optB88-vdW predicts that Nd4InSbS9 (P43212) has an energy of formation of -1.7 eV/atom. r²SCAN0 gives CaAl4O7 (C2/c) an energy of formation of -3.4 eV/atom. Experiment gives it a formation enthalpy of -3992.8 kJ/mol, or -3.4485 eV/atom (298 K). BEEF-vdW predicts that B20 PtAl (P213) has an energy of formation of -1.0 eV/atom. Measurements on it find a formation enthalpy of -47.95 kcal/mol (298 K). r²SCANh gives monoclinic Hg3Tl2Te4 (No. 15) an energy of formation of -0.3 eV/atom.